DFT results

At the LDA level, a 5-layer stack of WS2 in AbA BaB AcA CaC AcA stacking (sites lettered from the bottom, anions in capitals) (remark: not checked against measurements; the LDA lacks long-range dispersion) shows an interlayer binding energy per unit area per interface of 12.53 meV Å⁻².
According to CCSD(T)//PBE0-D3(BJ), the gas-phase reaction Li(NMe2) → LiH + MeN=CH2 (remark: not checked against measurements) has a molar enthalpy of reaction, Δ_rH_m, at 298 K of 145.2 kJ/mol.
At the ωB97M-V//ωB97X-D3(BJ) level, the PF3⁺ + Fe dissociation channel of gaseous Fe(PF3)⁺ (remark: not checked against measurements) shows a dissociation energy at 0 K of 4.88 eV.
At the HSE06 level, a nitrogen-on-oxygen substitution (N_O) in ferroelectric orthorhombic HfO2 (charge +2, spin 1/2, on the O site with 3 Hf at a mean 2.10 Å, about C1 symmetry, nucleus: Hf with 7 O at 2.03 to 2.42 Å, 3.22 Å from the atom with the most spin) (remark: the electron may be partly the host's own) shows a Voronoi spin population of the atom of 0.007 electrons, a p-projected spin magnetization within the atom's PAW sphere of 0.001 electrons and a d contribution to the site's PAW-sphere spin magnetisation of 0.004 electrons.
According to RPBE on PBEsol geometries, scandium replacing molybdenum at the 71-degree mixed (1/2)⟨111⟩ dislocation in Mo (#229) (Burgers vector 1/2⟨111⟩, line along ⟨111⟩, glide plane (110), one defect per 8.1 Å of line) (remark: the same calculation in r2SCAN missed its lab check in other metals) has a segregation energy to the dislocation, sign chosen so that positive means attraction of 0.68 eV.
At the scalar-relativistic r2SCAN level, an isolated neutral Br–Sb atom pair (lowest electronic state found, relative to the separate atoms) (remark: not checked against measurements) shows an interatomic potential at 2.2 Å of -2.138 eV and an interatomic potential at 2.4 Å of -2.845 eV.
According to CCSD(T) with measured sublimation enthalpies, the reaction Ru(CH2CHCHCH2)(CO)3(g) + 4 HCOOH(g) → Ru(s) + 11 CO(g) + 7 H2(g) has a ΔHr at 298 K of 6.96 eV.
According to DD-r2SCAN, interstitial boron (B_i) in 4H-SiC (net spin 1 μB at charge +2 and 0 μB at charge +1) (remark: such values missed their lab check) has a full width at half maximum of the emission band at 0 K for electron capture at charge +2 of 0.39 eV and a PL FWHM (0 K, hole capture, initial charge +1) of 0.53 eV.
According to HSE06//r2SCAN+rVV10, the reaction OH(surface) + HBr(g) → Br(surface) + H2O(g) on hydroxyl-covered β-Ga2O3(010) (5.8 bridging and 5.8 terminal OH/nm²) after OH-to-Br ligand exchange at 8.7 sites/nm² (1.37 nm² cell) (remark: not checked against measurements; a rebuilt layer, which a real surface needn't reach) has a ΔEr averaged over coverage from 0 to this value of -0.23 eV and a mean energy of reaction for raising the coverage from 5.8 per nm² to this value of 0.16 eV.
At the PBEsol + Boltzmann transport with a constant mean free path level, D022 TaGa3 (r2SCAN structure) (remark: the same calculation in r2SCAN missed its lab check; the mean Hall coefficient's sign depends on the scattering that is assumed) shows a 295 K ordinary Hall coeff. (low field, B along a, − for electrons, + for holes) of -16.0 ×10⁻¹⁰ m³/C, an ordinary Hall resistivity per unit field ρH/B at 295 K for weak B along c (negative for electron-like conduction) of 2.73 ×10⁻¹⁰ m³/C and an ordinary RH at 295 K (low-field limit, directional average, negative if electron-like) of -9.74 ×10⁻¹⁰ m³/C.
At the r2SCAN+rVV10//rev-vdW-DF2 level, CHNHC adsorbed on Ir(111) (remark: the same calculation in rev-vdW-DF2 missed its lab check) shows an energy of formation from CH4(g), NH3(g) and H2(g) of 2.89 eV.
At the transition-state theory on r2SCAN+rVV10 level, a single Rh adatom on bare GaN(10-10) (remark: this method missed its lab check on barriers; the search for paths was incomplete) shows a hopping rate per path in the second easiest direction at 25 °C of 7.1e-05 s⁻¹, a hopping rate per path in the second easiest direction at 100 °C of 0.15 s⁻¹, a hopping rate per path in the second easiest direction at 250 °C of 890 s⁻¹ and a hopping rate per path in the second easiest direction at 400 °C of 110000 s⁻¹.
According to PBEsol, B-substituted GaN in the layered hexagonal phase, kept flat, with B at 16.7% cation-site occupancy (clamped to the wurtzite phase's (0001) plane at +2% biaxial strain, one quasi-random Ga40B8N48 cell) (remark: not checked against measurements) has a relative energy with respect to the wurtzite film of 377.3 meV per formula unit.
At the BEEF-vdW on rescaled rev-vdW-DF2 geometries level, As in place of one Si atom 0.6 Å below the Si-terminated hexagonal MoSi2(10-11) surface (remark: the same calculation in rev-vdW-DF2 missed its lab check on pure metals) shows an E_subst for As replacing Si, with μ(As) = E(AsH3, gas) − (3/2)E(H2, gas) and μ(Si) = E(solid Si) per atom of -1.10 eV and a seg. energy (ref. like site at depth 4.5 Å, negative favors this site) of -1.38 eV.
According to rev-vdW-DF2, the reaction RuCp2* → Ru(Cp)* + (Cp)* on Ru/Si-terminated CsCl-type RuSi(110) (remark: this method missed its lab check; the saddle is mainly another motion than the bond's breaking) has a barrier height from the adsorbed reactant to the transition state of 2.16 eV and an apparent activation barrier, referenced to the gas-phase reactant of 1.56 eV.
At the transition-state theory on r2SCAN+rVV10 level, a single Mo adatom on the Ta(110) surface whose outermost layer is one-quarter Pb (remark: not checked against measurements; the adatom is metastable, as it's lower once it enters or rearranges the surface; the added element's arrangement is assumed; the prefactor is assumed, and may be tenfold off) shows an exchange rate per path with a surface atom at 25 °C of 18 s⁻¹, an exchange rate per path with a surface atom at 100 °C of 3300 s⁻¹, an exchange rate per path with a surface atom at 250 °C of 1.3e+06 s⁻¹ and an exchange rate per path with a surface atom at 400 °C of 3.5e+07 s⁻¹.